We ran optB88-vdW//rev-vdW-DF2 on adsorbed CH on CoAl(110) (mixed Al/Co termination, AlCl precoverage 4.4 nm⁻²) (0.91 nm² surface supercell) (remark: the same calculation in rev-vdW-DF2 missed its lab check on clean surfaces) and found that its formation energy with CH₄(g) and H₂(g) as reference states is 0.98 eV and its coverage-induced change in adsorption energy from the clean surface (positive if weaker) is 0.05 eV.

When migration of the N interstitial in V₂AlC [P6₃/mmc] (direction of maximum diffusivity, lying in (001), in 1 bar NH₃ + 1 bar H₂, extrapolated from the dilute limit ignoring compound formation) is calculated with r²SCAN+rVV10 + harmonic transition-state theory on rescaled r²SCAN geometries and vibrations (remark: not checked against measurements; one saddle of the network is mostly a move of host atoms, with an assumed prefactor; beyond the dilute limit, so only a formal value), the log₁₀[Φ/(atoms m⁻¹ s⁻¹)] at 100 °C is -1.0, the log₁₀[Φ/(atoms m⁻¹ s⁻¹)] at 400 °C is 9.9 and the log₁₀[Φ/(atoms m⁻¹ s⁻¹)] at 800 °C is 15.2.

We ran r²SCAN+rVV10 on a surface O atom (bonded to H and Ga, and to Mg of the adsorbate; 0.2 Å below the adsorbate-free surface's top heavy atom; one of 2 alike) beside the adsorbed product of the step O-H* + MgCp2 → O-Mg(C5H5)* + CpH on OH-terminated β-Ga₂O₃(010) with 5.8 terminal and 5.8 bridging hydroxyls per nm² (at a coverage of 0.73/nm²) (remark: the product may have lower forms) and found that its oxygen–hydrogen bond length is 0.96 Å, its oxygen–gallium bond length is 1.87 Å and its O–Mg(ads) bond length is 2.02 Å.

We ran HSE06 on r²SCAN geometries on an O atom (bonded to 1 In and 2 Ga at 1.81 to 2.04 Å) in amorphous phase of In-Ga-Zn-O with 1:4:1 cation stoichiometry (pristine structure from quench run 5) (remark: such values missed their lab check; a learned potential made the glass) and found that its ¹⁷O quadrupolar coupling constant C_Q is 4.47 MHz.

When the gas-phase ligand exchange W((CH3)3CN)2(N(CH3)2)2 + Si2H6 → WH((CH3)3CN)2(N(CH3)2) + CH3N(CH3)SiH2SiH3 is calculated with transition-state theory with Eckart tunneling on ωB97M-V//ωB97X-D3(BJ) (remark: not checked against measurements), the log₁₀ of the rate coefficient in cm³ molecule⁻¹ s⁻¹ at 100 °C in the high-pressure limit is -23.0, the log₁₀ of the rate coefficient in cm³ molecule⁻¹ s⁻¹ at 200 °C in the high-pressure limit is -21.6, the log₁₀ of the rate coefficient in cm³ molecule⁻¹ s⁻¹ at 300 °C in the high-pressure limit is -20.7 and the log₁₀ of the rate coefficient in cm³ molecule⁻¹ s⁻¹ at 400 °C in the high-pressure limit is -20.0.

When the reaction EtCpH* → (EtCp)* + H* on Al-terminated NiAl(100) (EtCpH: 1-ethylcyclopentadiene) is calculated with harmonic transition-state theory on rev-vdW-DF2 (remark: this method missed its lab check on barriers), the log10(kf/s⁻¹) at 200 °C is 4.4, the log10(kf/s⁻¹) at 300 °C is 6.1, the log10(kf/s⁻¹) at 400 °C is 7.3, the lg(k_rev/s⁻¹) at 300 °C, site-normalised, unit coverages is 2.2 and the log10 of the fraction of gas-phase collisions with the surface that lead to reaction at 300 °C is 0.0.

We ran harmonic transition-state theory on RPBE//rev-vdW-DF2 on CH₃OH* dissociation to CH₃O* and H* on the Ru(0001) surface at a Cp precoverage of 1.9 nm⁻² (1.59 nm² surface supercell) (remark: the reactant is unbound in this method, so this means little) and found that its log10(kf/s⁻¹) at 200 °C is 9.2, its log10(kf/s⁻¹) at 300 °C is 9.8 and its log10(kf/s⁻¹) at 400 °C is 10.2.

When Sb-site Ta in orthorhombic Sb₂S₃ (Wyckoff 4c, CN = 5 (S), d_avg = 2.70 Å) is calculated with DD-RSH-CAM (remark: a lower state may be missing; a charge may not be stable), the lowest value of q among the stable charge states is -2 e.

When vacancy-mediated migration of Ni in RhSi [Pnma] (at a Rh lattice site with a paired Rh vacancy, cell axes ordered b < a < c) is calculated with RPBE on r²SCAN geometries (remark: the same calculation in r2SCAN missed its lab check), the Ea for diffusion at constant cv is 2.37 eV.

We ran r2SCAN on ordered Sn-for-W substitution (1 per 16 W sites) in W [Im3̄m] (charge-neutral W₁₅Sn cell with Pm-3m symmetry, uniaxial tensile loading along [100], all other stress components relaxed to zero) and found that its separation of the neighboring tungsten atoms pulled apart most under tensile loading to 12.5% strain is 3.705 Å, its separation of the neighboring tungsten atoms pulled apart most under tensile loading to 15% strain is 3.799 Å, its separation of the neighboring tungsten atoms pulled apart most under tensile loading to 17.5% strain is 3.894 Å and its separation of the neighboring tungsten atoms pulled apart most under tensile loading to 20% strain is 3.938 Å.

When one manganese atom adsorbed on a 1T-phase HfS₂ monolayer (unreacted adsorbed state) is calculated with HSE06+D3(BJ)//r²SCAN+rVV10 (remark: the same calculation in r2SCAN+rVV10 missed its lab check; the program warned about an electronic state), the binding energy relative to the free atom (positive = bound) is 1.95 eV.

When the reaction Pb* + 2 F* + 2 pyridine(g) → Pb vacancy + PbF2(py)2(g) (py = pyridine) at a top Pb atom (originally bonded to 7 F) on β-PbF₂ (111) facet (surface unit cell of 1.35 nm²) is calculated with ωB97M-V//r²SCAN+rVV10 (remark: not checked against measurements; the vacancy's form may be peculiar to r2SCAN+rVV10), the net reaction energy per atom removed is 1.37 eV.